First-principles data

## ordered Ta0.5Nb0.5Fe2Pt (#123), non-spin-polarized
SCAN+rVV10 results
density of states within about 0.4 eV of the Fermi energy: 1.036 states/eV per atom